formula & symmetry & functional & result \\
\hline
FeSO3 & R-3 & r2SCAN+U & minimum sulfur–oxygen bond distance d_min 1.53 Å; minimum iron–oxygen bond distance d_min 2.09 Å \\
GaNbO4 & Pnc2 & r2SCAN meta-GGA & minimum niobium–oxygen bond distance d_min 1.88 Å; minimum gallium–oxygen bond distance d_min 1.93 Å \\
La2GeO4(CO3) & P-1 & r2SCAN meta-GGA & minimum carbon–oxygen bond distance d_min 1.28 Å; minimum germanium–oxygen bond distance d_min 1.73 Å; minimum lanthanum–oxygen bond distance d_min 2.43 Å \\
TlNdMo2O8 & P4/nnc & r2SCAN meta-GGA & minimum molybdenum–oxygen bond distance d_min 1.77 Å; minimum neodymium–oxygen bond distance d_min 2.46 Å; minimum thallium–oxygen bond distance d_min 3.02 Å \\
stannite CuZn2InS4 & - & r2SCAN meta-GGA & minimum copper–sulfur bond distance d_min 2.30 Å; minimum zinc–sulfur bond distance d_min 2.34 Å; minimum indium–sulfur bond distance d_min 2.48 Å \\
CaBr2·6H2O & P321 & r2SCAN+rVV10 & minimum oxygen–hydrogen bond distance d_min 0.97 Å; minimum hydrogen–bromine bond distance d_min 2.36 Å; minimum calcium–oxygen bond distance d_min 2.43 Å \\
U(PO4)Cl & Cmcm & r2SCAN+U & minimum phosphorus–oxygen bond distance d_min 1.52 Å; minimum uranium–oxygen bond distance d_min 2.21 Å; minimum uranium–chlorine bond distance d_min 2.82 Å \\
BaCu2GeS4 & P3_121 & r2SCAN meta-GGA & minimum germanium–sulfur bond distance d_min 2.24 Å; minimum copper–sulfur bond distance d_min 2.33 Å; minimum barium–sulfur bond distance d_min 3.16 Å \\
Ga2Se2S & Cc & r2SCAN meta-GGA & minimum gallium–sulfur bond distance d_min 2.21 Å; minimum gallium–selenium bond distance d_min 2.44 Å \\
NdFe3(BO3)4 & R32 & r2SCAN+U & minimum boron–oxygen bond distance d_min 1.37 Å; minimum iron–oxygen bond distance d_min 1.97 Å; minimum neodymium–oxygen bond distance d_min 2.41 Å \\
NaLa2(CO3)3F & P-6m2 & r2SCAN meta-GGA & minimum carbon–oxygen bond distance d_min 1.28 Å; minimum lanthanum–fluorine bond distance d_min 2.38 Å; minimum sodium–oxygen bond distance d_min 2.38 Å \\
Ta2O5 & Cm & r2SCAN meta-GGA & minimum tantalum–oxygen bond distance d_min 1.85 Å \\